Relaxed structures from a DFT study of CH3 adsorbed on Si-terminated tetragonal WSi2(112) precovered with 4.8 CH per nm²

They can include metastable forms and reference structures, such as a clean host or a free molecule. Learned potentials proposed many of the starting structures, and made any amorphous part.

A slab (C7H9Si60W24), relaxed in rev-vdW-DF2 with the first 48 atoms held:
100
Lattice="12.8777 0 0 -3.2607 9.6582 0 0 0 25" pbc="T T F"
Si 3.079 3.092 6
Si 9.518 3.092 6
Si -0.154 6.311 6
Si 6.285 6.311 6
Si 3.051 9.531 6
Si 9.49 9.531 6
Si 5.51 2.3 6.67
Si 11.949 2.3 6.67
Si 2.276 5.519 6.67
Si 8.715 5.519 6.67
Si -0.957 8.739 6.67
Si 5.482 8.739 6.67
W 1.479 1.485 7.322
W 7.918 1.485 7.322
W 4.685 4.705 7.322
W 11.124 4.705 7.322
W 1.451 7.924 7.322
W 7.89 7.924 7.322
Si 3.887 0.671 7.973
Si 10.326 0.671 7.973
Si 0.654 3.89 7.973
Si 7.093 3.89 7.973
Si 3.86 7.109 7.973
Si 10.299 7.109 7.973
Si 3.085 3.098 8.643
Si 9.524 3.098 8.643
Si -0.148 6.317 8.643
Si 6.29 6.317 8.643
Si 3.057 9.537 8.643
Si 9.496 9.537 8.643
W 5.493 2.283 9.294
W 11.932 2.283 9.294
W 2.26 5.503 9.294
W 8.699 5.503 9.294
W -0.973 8.722 9.294
W 5.465 8.722 9.294
Si 1.462 1.468 9.946
Si 7.901 1.468 9.946
Si 4.668 4.688 9.946
Si 11.107 4.688 9.946
Si 1.435 7.907 9.946
Si 7.874 7.907 9.946
Si 3.893 0.676 10.616
Si 10.332 0.676 10.616
Si 0.66 3.896 10.616
Si 7.099 3.896 10.616
Si 3.866 7.115 10.616
Si 10.304 7.115 10.616
W 3.079 3.083 11.303
W -0.153 6.321 11.34
W 6.282 6.312 11.289
W 3.066 9.517 11.325
W 9.503 9.553 11.268
W 9.508 3.107 11.383
Si 5.52 2.256 11.932
Si 11.931 2.303 11.945
Si 2.253 5.515 11.917
Si -0.953 8.747 11.892
Si 8.68 5.538 11.953
Si 5.481 8.709 11.966
Si 4.664 4.663 12.546
Si 7.899 7.97 12.512
Si 1.471 1.493 12.634
Si 7.986 1.469 12.695
Si 11.078 4.736 12.699
Si 1.44 7.954 12.704
W 10.386 0.625 13.16
W 3.914 0.672 13.205
W 0.655 3.915 13.202
W 7.062 3.899 13.184
W 3.898 7.079 13.19
W 10.267 7.226 13.155
Si 2.904 3.173 13.884
Si 6.06 6.067 13.935
Si -0.449 6.4 13.922
Si 9.47 9.539 13.895
Si 3.018 9.568 13.92
Si 9.48 3.374 14.088
Si 5.634 2.308 14.446
Si 2.34 5.603 14.425
Si 12.124 2.201 14.48
Si 5.952 8.639 14.641
Si -1.104 9.019 14.553
Si 8.618 6.385 14.795
C 10.351 2.03 14.958
C 3.904 2.142 14.995
C 8.44 4.557 15.007
C 0.622 5.429 15.008
C 4.131 8.554 14.987
C 6.929 7.115 15.286
H 10.027 1.754 15.967
H 3.566 1.957 16.018
H 8.05 4.16 15.955
H 0.31 5.163 16.022
H 3.724 8.266 15.964
H 6.515 6.669 16.213
C -1.083 8.887 16.451
H -1.949 8.318 16.818
H -0.159 8.379 16.771
H 2.166 0.232 16.904

A slab (C7H9Si60W24), relaxed in rev-vdW-DF2 with the first 48 atoms held:
100
Lattice="12.8777 0 0 -3.2607 9.6582 0 0 0 25" pbc="T T F"
Si 3.079 3.092 6
Si 9.518 3.092 6
Si -0.154 6.311 6
Si 6.285 6.311 6
Si 3.051 9.531 6
Si 9.49 9.531 6
Si 5.51 2.3 6.67
Si 11.949 2.3 6.67
Si 2.276 5.519 6.67
Si 8.715 5.519 6.67
Si -0.957 8.739 6.67
Si 5.482 8.739 6.67
W 1.479 1.485 7.322
W 7.918 1.485 7.322
W 4.685 4.705 7.322
W 11.124 4.705 7.322
W 1.451 7.924 7.322
W 7.89 7.924 7.322
Si 3.887 0.671 7.973
Si 10.326 0.671 7.973
Si 0.654 3.89 7.973
Si 7.093 3.89 7.973
Si 3.86 7.109 7.973
Si 10.299 7.109 7.973
Si 3.085 3.098 8.643
Si 9.524 3.098 8.643
Si -0.148 6.317 8.643
Si 6.29 6.317 8.643
Si 3.057 9.537 8.643
Si 9.496 9.537 8.643
W 5.493 2.283 9.294
W 11.932 2.283 9.294
W 2.26 5.503 9.294
W 8.699 5.503 9.294
W -0.973 8.722 9.294
W 5.465 8.722 9.294
Si 1.462 1.468 9.946
Si 7.901 1.468 9.946
Si 4.668 4.688 9.946
Si 11.107 4.688 9.946
Si 1.435 7.907 9.946
Si 7.874 7.907 9.946
Si 3.893 0.676 10.616
Si 10.332 0.676 10.616
Si 0.66 3.896 10.616
Si 7.099 3.896 10.616
Si 3.866 7.115 10.616
Si 10.304 7.115 10.616
W 3.086 3.095 11.316
W 9.519 3.097 11.3
W -0.153 6.316 11.313
W 6.292 6.322 11.31
W 3.062 9.537 11.313
W 9.496 9.532 11.299
Si 5.499 2.306 11.937
Si 11.94 2.291 11.935
Si 2.255 5.517 11.942
Si 8.707 5.52 11.924
Si -0.964 8.743 11.934
Si 5.476 8.745 11.934
Si 4.671 4.725 12.642
Si 11.133 4.723 12.641
Si 1.448 7.949 12.643
Si 7.888 7.942 12.637
Si 1.47 1.515 12.661
Si 7.916 1.51 12.655
W 3.9 0.694 13.179
W 10.348 0.691 13.218
W 0.643 3.89 13.193
W 7.096 3.928 13.189
W 3.866 7.136 13.193
W 10.303 7.134 13.184
Si 9.372 9.639 13.85
Si 6.186 0.024 13.928
Si 2.942 3.231 13.936
Si 9.392 3.246 13.875
Si 6.14 6.424 13.893
Si -0.276 6.454 13.929
Si 5.661 2.312 14.501
Si 2.412 5.522 14.498
Si 8.863 5.554 14.486
Si -0.769 8.742 14.505
Si 5.597 8.78 14.49
Si -0.693 2.375 14.79
C 3.9 2.107 14.989
C 10.358 2.193 14.963
C 0.654 5.311 14.997
C 7.118 5.364 14.996
C -2.537 8.59 14.966
C 3.856 8.552 15.002
H 9.938 1.952 15.947
H 3.559 1.833 15.991
H 0.307 5.09 16.011
H 6.751 5.125 15.997
H 3.493 8.295 16
H 9.952 8.367 15.963
H 1.113 1.604 16.376
C 0.059 1.901 16.474
H 12.373 1.092 16.96
H 0.007 2.795 17.118

A slab (C7H9Si60W24), relaxed in rev-vdW-DF2 with the first 48 atoms held:
100
Lattice="12.8777 0 0 -3.2607 9.6582 0 0 0 25" pbc="T T F"
Si 3.079 3.092 6
Si 9.518 3.092 6
Si -0.154 6.311 6
Si 6.285 6.311 6
Si 3.051 9.531 6
Si 9.49 9.531 6
Si 5.51 2.3 6.67
Si 11.949 2.3 6.67
Si 2.276 5.519 6.67
Si 8.715 5.519 6.67
Si -0.957 8.739 6.67
Si 5.482 8.739 6.67
W 1.479 1.485 7.322
W 7.918 1.485 7.322
W 4.685 4.705 7.322
W 11.124 4.705 7.322
W 1.451 7.924 7.322
W 7.89 7.924 7.322
Si 3.887 0.671 7.973
Si 10.326 0.671 7.973
Si 0.654 3.89 7.973
Si 7.093 3.89 7.973
Si 3.86 7.109 7.973
Si 10.299 7.109 7.973
Si 3.085 3.098 8.643
Si 9.524 3.098 8.643
Si -0.148 6.317 8.643
Si 6.29 6.317 8.643
Si 3.057 9.537 8.643
Si 9.496 9.537 8.643
W 5.493 2.283 9.294
W 11.932 2.283 9.294
W 2.26 5.503 9.294
W 8.699 5.503 9.294
W -0.973 8.722 9.294
W 5.465 8.722 9.294
Si 1.462 1.468 9.946
Si 7.901 1.468 9.946
Si 4.668 4.688 9.946
Si 11.107 4.688 9.946
Si 1.435 7.907 9.946
Si 7.874 7.907 9.946
Si 3.893 0.676 10.616
Si 10.332 0.676 10.616
Si 0.66 3.896 10.616
Si 7.099 3.896 10.616
Si 3.866 7.115 10.616
Si 10.304 7.115 10.616
W 3.093 3.092 11.344
W 9.527 3.105 11.29
W -0.156 6.313 11.259
W 3.047 9.524 11.281
W 9.494 9.54 11.336
W 6.278 6.315 11.372
Si 2.289 5.487 11.885
Si -0.981 8.752 11.939
Si 5.498 2.293 11.994
Si 11.926 2.298 12.024
Si 8.712 5.499 11.992
Si 5.455 8.731 11.956
Si 7.889 1.505 12.471
Si 11.144 4.754 12.522
Si 1.403 7.885 12.549
Si 1.455 1.508 12.721
Si 4.719 4.711 12.74
Si 7.885 7.936 12.669
W 10.26 0.701 13.129
W 3.915 0.655 13.168
W 7.148 3.854 13.183
W 0.645 3.966 13.21
W 3.819 7.126 13.218
W 10.33 7.118 13.166
Si 2.944 3.092 13.948
Si -0.241 6.327 13.906
Si 2.783 9.308 13.918
Si 9.331 2.83 13.956
Si 9.188 9.58 13.966
Si 6.362 6.522 14.061
Si 2.111 5.743 14.335
Si -0.787 8.693 14.461
Si 9.162 5.446 14.633
Si 5.949 2.191 14.655
Si 5.365 9.486 14.771
C 4.107 2.112 14.997
Si -0.996 3.263 14.982
C 7.35 5.265 14.983
C 5.193 7.634 14.977
C -2.55 8.571 14.983
C 6.941 0.63 15.28
C 10.15 3.963 15.288
H 4.836 7.221 15.931
H 3.709 1.785 15.966
H 6.974 5.011 15.982
H 9.998 8.29 15.988
H 6.519 0.182 16.202
H 9.72 3.543 16.219
H 0.315 1.671 16.414
C -0.56 2.319 16.562
H 11.475 1.711 16.926
H -0.31 3.067 17.336

A slab (C7H9Si60W24), relaxed in rev-vdW-DF2 with the first 48 atoms held:
100
Lattice="12.8777 0 0 -3.2607 9.6582 0 0 0 25" pbc="T T F"
Si 3.079 3.092 6
Si 9.518 3.092 6
Si -0.154 6.311 6
Si 6.285 6.311 6
Si 3.051 9.531 6
Si 9.49 9.531 6
Si 5.51 2.3 6.67
Si 11.949 2.3 6.67
Si 2.276 5.519 6.67
Si 8.715 5.519 6.67
Si -0.957 8.739 6.67
Si 5.482 8.739 6.67
W 1.479 1.485 7.322
W 7.918 1.485 7.322
W 4.685 4.705 7.322
W 11.124 4.705 7.322
W 1.451 7.924 7.322
W 7.89 7.924 7.322
Si 3.887 0.671 7.973
Si 10.326 0.671 7.973
Si 0.654 3.89 7.973
Si 7.093 3.89 7.973
Si 3.86 7.109 7.973
Si 10.299 7.109 7.973
Si 3.085 3.098 8.643
Si 9.524 3.098 8.643
Si -0.148 6.317 8.643
Si 6.29 6.317 8.643
Si 3.057 9.537 8.643
Si 9.496 9.537 8.643
W 5.493 2.283 9.294
W 11.932 2.283 9.294
W 2.26 5.503 9.294
W 8.699 5.503 9.294
W -0.973 8.722 9.294
W 5.465 8.722 9.294
Si 1.462 1.468 9.946
Si 7.901 1.468 9.946
Si 4.668 4.688 9.946
Si 11.107 4.688 9.946
Si 1.435 7.907 9.946
Si 7.874 7.907 9.946
Si 3.893 0.676 10.616
Si 10.332 0.676 10.616
Si 0.66 3.896 10.616
Si 7.099 3.896 10.616
Si 3.866 7.115 10.616
Si 10.304 7.115 10.616
W 3.109 3.098 11.303
W 9.531 3.094 11.316
W 6.281 6.301 11.311
W 3.041 9.538 11.29
W 9.492 9.532 11.288
W -0.173 6.328 11.379
Si 5.52 2.294 11.937
Si 2.256 5.53 11.931
Si 8.72 5.488 11.931
Si 5.457 8.744 11.891
Si 11.948 2.258 11.981
Si -0.999 8.759 11.953
Si 1.502 1.54 12.527
Si 7.837 7.904 12.548
Si 7.925 1.497 12.644
Si 4.691 4.694 12.645
Si 11.176 4.697 12.69
Si 1.411 7.983 12.706
W 10.317 0.644 13.174
W 3.888 0.729 13.192
W 0.709 3.86 13.161
W 7.139 3.889 13.205
W 10.245 7.14 13.191
W 3.848 7.16 13.164
Si 9.481 3.132 13.919
Si 3.015 3.226 13.913
Si 6.06 6.397 13.884
Si 2.992 9.501 13.919
Si 9.156 9.246 14.013
Si -0.246 6.589 14.072
Si 8.814 5.556 14.443
Si 5.767 2.177 14.489
Si 2.379 5.566 14.454
Si -0.475 2.196 14.622
Si 5.339 8.97 14.558
Si -1.144 9.518 14.708
C 3.999 2.129 15.003
C 10.582 2.095 14.981
C 0.635 5.28 14.95
C 7.084 5.403 14.998
C -1.27 7.732 15.041
C 0.489 0.67 15.277
H 10.185 1.846 15.973
H 3.634 1.941 16.018
H 0.347 5.021 15.974
H 6.738 5.176 16.01
H -1.644 7.338 15.995
H 0.147 0.298 16.263
C 5.368 8.849 16.457
H 4.504 8.286 16.839
H 6.294 8.34 16.77
H 8.628 0.198 16.902

A slab (C6H6Si60W24), relaxed in rev-vdW-DF2 with the first 48 atoms held:
96
Lattice="12.8777 0 0 -3.2607 9.6582 0 0 0 25" pbc="T T F"
Si 3.079 3.092 6
Si 9.518 3.092 6
Si -0.154 6.311 6
Si 6.285 6.311 6
Si 3.051 9.531 6
Si 9.49 9.531 6
Si 5.51 2.3 6.67
Si 11.949 2.3 6.67
Si 2.276 5.519 6.67
Si 8.715 5.519 6.67
Si -0.957 8.739 6.67
Si 5.482 8.739 6.67
W 1.479 1.485 7.322
W 7.918 1.485 7.322
W 4.685 4.705 7.322
W 11.124 4.705 7.322
W 1.451 7.924 7.322
W 7.89 7.924 7.322
Si 3.887 0.671 7.973
Si 10.326 0.671 7.973
Si 0.654 3.89 7.973
Si 7.093 3.89 7.973
Si 3.86 7.109 7.973
Si 10.299 7.109 7.973
Si 3.085 3.098 8.643
Si 9.524 3.098 8.643
Si -0.148 6.317 8.643
Si 6.29 6.317 8.643
Si 3.057 9.537 8.643
Si 9.496 9.537 8.643
W 5.493 2.283 9.294
W 11.932 2.283 9.294
W 2.26 5.503 9.294
W 8.699 5.503 9.294
W -0.973 8.722 9.294
W 5.465 8.722 9.294
Si 1.462 1.468 9.946
Si 7.901 1.468 9.946
Si 4.668 4.688 9.946
Si 11.107 4.688 9.946
Si 1.435 7.907 9.946
Si 7.874 7.907 9.946
Si 3.893 0.676 10.616
Si 10.332 0.676 10.616
Si 0.66 3.896 10.616
Si 7.099 3.896 10.616
Si 3.866 7.115 10.616
Si 10.304 7.115 10.616
W 3.081 3.074 11.311
W -0.155 6.321 11.347
W 6.28 6.313 11.289
W 3.062 9.519 11.327
W 9.503 9.55 11.273
W 9.508 3.105 11.384
Si 5.525 2.259 11.931
Si 11.93 2.301 11.946
Si 2.254 5.518 11.921
Si 8.677 5.537 11.946
Si -0.941 8.739 11.863
Si 5.48 8.709 11.962
Si 4.668 4.665 12.541
Si 7.893 7.965 12.507
Si 1.466 1.506 12.629
Si 7.986 1.469 12.697
Si 11.078 4.727 12.701
Si 1.461 7.949 12.703
W 10.383 0.626 13.168
W 3.942 0.672 13.232
W 0.656 3.914 13.205
W 7.061 3.904 13.181
W 3.899 7.082 13.189
W 10.267 7.228 13.169
Si 2.925 3.206 13.891
Si 6.052 6.062 13.942
Si -0.438 6.378 13.92
Si 9.421 9.532 13.927
Si 3.058 9.601 13.924
Si 9.478 3.372 14.089
Si -1.145 9.033 14.319
Si 2.355 5.592 14.44
Si 12.122 2.214 14.492
Si 5.662 2.324 14.483
Si 5.95 8.633 14.646
Si 8.604 6.367 14.791
C 10.346 2.03 14.961
C 3.92 2.168 14.995
C 8.44 4.545 15.016
C 0.629 5.42 15.013
C 4.131 8.547 14.991
C 6.927 7.11 15.288
H 10.019 1.755 15.969
H 3.556 1.924 15.996
H 8.054 4.148 15.966
H 0.316 5.149 16.025
H 3.714 8.26 15.963
H 6.518 6.668 16.219
